DFT results

With r²SCAN+D3(BJ), we obtain for Sn6PbSi3 (Cm) (-4.5% uniaxial strain along [100], other dimensions held) a computed VBM–CBM gap of 0.00 eV.

Calculations on ordered W0.75Mo0.25Te2 (Pmm2) (ε_biax = +1.5% in the (010) plane) with rev-vdW-DF2 yield a direction-averaged hole mass mh (harmonic mean) of 1.237 m0, a ΔE vs. the undeformed cell of 5.184 meV per atom and an average of the two in-plane principal stresses (tension taken as positive) of 2.175 GPa.

Calculations on In2AlP2As (P3m1) (using the In2GaP2As cell parameters) with DFT-PBEsol yield a Voigt–Reuss–Hill shear modulus of 33.22 GPa, a Hill Young's modulus EH of 85.73 GPa, an elastic stiffness constant C11 of 118.8 GPa, an elastic stiffness constant C12 of 45.61 GPa and an elastic stiffness constant C13 of 38.51 GPa.

Calculations on anti-Ruddlesden-Popper Ca4P2O with HSE06@PBE yield a computed min. direct gap of 2.474 eV.

Calculations on Hf2TiVO8 (Cm) with DFT-PBEsol yield a mean atomic volume of 13.1 Å^3/atom.

Calculations on Na2Ba2H3F3 (P-4m2) with DFT-PBEsol yield a lattice parameter a of 4.187 Å, a cell parameter along the c axis of 8.444 Å, a crystal density of 4.269 g/cm3, a mean distance to the closest neighbouring atom of 2.244 Å, a min. F–1NN distance of 2.107 Å and a maximum first-shell bond length around fluorine of 2.145 Å.

Calculations on TiCoNi2Ge4 (Pm) with WC yield a density of electronic states g(E) within roughly 0.2 eV on either side of the Fermi level of 0.661 states/eV per atom.

With DFT-PBEsol, we obtain for RbKSe3 (Cmc21) (remark: without LO-TO splitting) a highest optical phonon frequency at Γ of 239 cm^-1.

With DFT (LDA), we obtain for ScGe2TaS6 (Fm-3m) a density of electronic states g(E) within roughly 0.2 eV on either side of the Fermi level of 0.387 states/eV per atom.

With PET-OMat-S (machine-learned potential), we obtain for MnVAs2 (P-3m1) an elastic stiffness constant C44 of 123.5 GPa, a Poisson's ratio νH in the Hill approximation of 0.268, a longitudinal sound velocity vl (polycrystalline) of 5.165 km s⁻¹, a polycrystalline transverse sound velocity of 2.908 km s⁻¹ and a Debye temperature from elastic constants of 383.4 K.

With HSE06@PBE, we obtain for In5Ga3Se8 (P3m1) a computed min. direct gap of 1.017 eV.

With DFT-PBEsol, we obtain for ordered Ge0.2Si0.8 (R3m) (-2.25% [11-20] uniaxial strain, lateral dimensions fixed) a computed min. direct gap of 1.232 eV.

With DFT-r2SCAN, we obtain for FePd2PtNi4 (P4mm) (+2.25% uniaxial strain along [001]) a magnetic moment per atom of 0.89 μ_B/atom.

With DFT-PBEsol, we obtain for GeSi2N4 (Pm) (ε_biax = +0.5% in the (100) plane) a maximum first-shell bond length around silicon of 1.775 Å and an out-of-plane strain normal to (100) of -0.401 %.

Experimentally, LiF (Fm-3m) has a band gap of 13.7 eV (single crystal, direct). Calculations on LiF (I4/mmm) with r²SCAN+rVV10 yield a computed VBM–CBM gap of 7.93 eV.

With DFT-r2SCAN, we obtain for a nanosheet of MoSeTe (in-plane strain: -2.4%, biaxial) (remark: doubtful) an electron affinity of 4.19 eV.

With PBE+D3(BJ), we obtain for trigonal Se (P3221) (+3.6% biaxial strain in the (11-20) plane, other dimensions held) a mean distance to the closest neighbouring atom of 2.447 Å, a min. Se–1NN distance of 2.443 Å and a maximum first-shell bond length around selenium of 2.453 Å.

With DFT-PBE, we obtain for Ga7CCl12 (R-3) (pressurized to 4 GPa) a density of electronic states g(E) within roughly 0.4 eV on either side of the Fermi level of 0.161 states/eV per atom.

With PET-MAD-S 1.6+D3(BJ) (machine-learned potential), we obtain for Cs4Au6S5 (P31m) (+4.5% biaxial strain parallel to (0001), zero out-of-plane strain) a ΔE vs. the undeformed cell of 13.32 meV per atom and an average of the two in-plane principal stresses (tension taken as positive) of 1.300 GPa.

With LAK, we obtain for ordered Hf0.5Zr0.5N (P4/mmm) (ε_biax = +0.8% in the (001) plane) a density of electronic states g(E) within roughly 0.2 eV on either side of the Fermi level of 0.303 states/eV per atom and an average vF of 10.28 10⁵ m/s.

With vdW-DF-C09, we obtain for SnBr2 (Pnma) (ε_biax = -3.6% in the (001) plane) a CBM effective mass of 0.66 m0.

Calculations on CuGaSi (P4/nmm) (ε_biax = -1.5% in the (001) plane) with DFT-PBE yield a lattice parameter a of 4.157 Å, a cell parameter along the c axis of 5.618 Å, a crystal density of 5.519 g/cm3, a mean distance to the closest neighbouring atom of 2.486 Å, a min. Si–1NN distance of 2.435 Å and a maximum first-shell bond length around silicon of 2.588 Å.

Calculations on PtPdSi2 (Pmc21) (uniaxial strain ε = -2% along [001]) with DFT-r2SCAN yield a density of electronic states g(E) within roughly 0.2 eV on either side of the Fermi level of 0.234 states/eV per atom, a ΔE vs. the undeformed cell of 4.186 meV per atom and a longitudinal stress in uniaxial tension (+) or compression (−) of -4.496 GPa.

With DFT-PBEsol, we obtain for ordered Zr1.5Ti1.5CN2 (Cm) a formation energy from the elements of -1.59 eV/atom.